Within r2SCAN meta-GGA, Co4PdPt4Ni4 (I4/m) (remark: doubtful: it includes the strain energy of another functional's geometry) is found to have an energy of mixing ΔE_mix (reference states: Co4Pt5Ni4 and Co4Pd5Ni4, both in space group I4/m) of -17.59 meV per atom.